formula; symmetry; case; functional; remark; result
ordered Zr₀.₁₂₅Ti₀.₈₇₅N; #12; -1% biaxial strain in the (001) plane; GFN1-xTB (tight binding); -; "energy relative to the unstrained cell 1.909 meV/atom; mean in-plane stress, positive in tension -4.190 GPa"
Cd₂InGa₃O₈; #166; -1.2% biaxial strain in the (0001) plane; DFT-PBEsol; -; "energy relative to the unstrained cell 3.147 meV/atom; mean in-plane stress, positive in tension -3.268 GPa"
zinc-blende ZnTe; -; +1.6% uniaxial strain along [001]; DFT-PBE; -; "energy relative to the unstrained cell 0.911 meV/atom; uniaxial stress, positive in tension 0.669 GPa"
BaSrZr2O6; Imm2; +2.4% uniaxial strain along [001]; DFT-r2SCAN; -; "energy relative to the unstrained cell 6.046 meV/atom; uniaxial stress, positive in tension 5.796 GPa"
In₅AlP₆; #115; +2.4% uniaxial strain along [001]; MACE-MPA-0 (machine-learned potential); -; "energy relative to the unstrained cell 2.545 meV/atom; uniaxial stress, positive in tension 1.379 GPa"
ordered Mg₀.₅Zn₀.₅Cl₂; #115; +2% uniaxial strain along [110]; r2SCAN+D3(BJ); -; "energy relative to the unstrained cell 0.448 meV/atom; uniaxial stress, positive in tension 0.323 GPa"
SnSi₃C₂Ge₂; #8; -2% uniaxial strain along [001]; SevenNet-l3i5 (machine-learned potential); doubtful: it relaxed to a cell whose proportions differ from the given one's by over 8%; "energy relative to the unstrained cell 2.698 meV/atom; uniaxial stress, positive in tension -2.545 GPa"
Ge; P43212; +0.75% uniaxial strain along [110]; GFN1-xTB (tight binding); -; "energy relative to the unstrained cell 0.352 meV/atom; uniaxial stress, positive in tension 0.674 GPa"
Y₂Ni₂SiTe; #160; -3% biaxial strain in the (0001) plane; PET-MAD-S 1.6 (machine-learned potential); -; "energy relative to the unstrained cell 15.16 meV/atom; mean in-plane stress, positive in tension -3.780 GPa"
Sc₂AlN₃; #12; -3% uniaxial strain along [100]; PET-MAD-S 1.6+D3(BJ) (machine-learned potential); -; "energy relative to the unstrained cell 13.80 meV/atom; uniaxial stress, positive in tension -14.46 GPa"
Ni4GeSi3; R3; -2% biaxial strain in the (0001) plane; PET-OMat-S (machine-learned potential); -; "energy relative to the unstrained cell 5.408 meV/atom; mean in-plane stress, positive in tension -3.684 GPa"
BiSbSeTe₂; #6; +4.5% shear strain between [010] and [100]; PET-OMAD-S+D3(BJ) (machine-learned potential); -; "energy relative to the unstrained cell 4.239 meV/atom; shear stress 1.036 GPa"